Simulation summary

Compound & Space group & Case & Theory & Remark & Specific surface energy [J/m^2] & observed \\
\hline
B19 VPt & - & (001) surface plane & r²SCAN+rVV10 & - & 2.51 & - \\
cubic CeTa3 & Pm-3m, No. 221 & (110) surface plane & DFT (PBE) & perhaps lowered by a distortion & 1.04 & - \\
DyNiIn & P-62m & (20-21) surface, no spin & r2SCAN meta-GGA & - & 1.27 & - \\
rhombohedral Cs2Ba5Au11Sn2 & R-3m, No. 166 & (0001) surface plane & DFT (PBE) & - & 0.40 & - \\
cubic WTc6Pt & Fm-3m, No. 225 & (110) surface plane & r²SCAN+rVV10 & - & 3.16 & - \\
cubic Th3Pa & Pm-3m, No. 221 & (110) surface plane & DFT (PBE) & - & 1.37 & - \\
BiAsO4 & I41/amd & (100) surface & r²SCAN+D4 & - & 0.54 & - \\
tetragonal V9Pt & P4/mmm, No. 123 & (001) surface plane, another termination & DFT (PBE) & - & 2.22 & - \\
cubic RbLaPt4 & F-43m, No. 216 & (100) surface plane & r²SCAN+rVV10 & - & 1.01 & - \\
hexagonal BaPd & P63/mmc, No. 194 & (10-11) surface plane & DFT (PBE) & - & 0.59 & - \\
rhombohedral LaGaO3 & R-3c, No. 167 & (10-14) surface plane & r2SCAN meta-GGA & - & 1.19 & - \\
TlCu2S2 & I4/mmm & (001) surface, another cut & DFT (PBE) & - & 0.30 & - \\
Pt5Si2 & I4/mmm & (001) surface, another cut & r2SCAN meta-GGA & - & 1.83 & - \\
trigonal Cs2CaTe2 & P-3m1, No. 164 & (0001) surface plane & r²SCAN+rVV10 & - & 0.11 & - \\
Cs2YbCl4 & I4/mmm & (110) surface & r²SCAN+rVV10 & - & 0.42 & - \\
4H-Ag & P63/mmc, No. 194 & (10-11) surface plane & r2SCAN meta-GGA & - & 0.98 & Ag (Fm-3m): mean surface energy = 1.14 J/m² (crystal-vapour) \\